Calculated properties

HSE06 predicts that Si4GeSn3 in P-43m has an average volume per atom of 26 Å³/atom.

SevenNet-l3i5+D3(BJ) (machine-learned potential) gives BaGeAs<sub>2</sub>O<sub>8</sub> in C2/m an average volume per atom of 14 Å³/atom.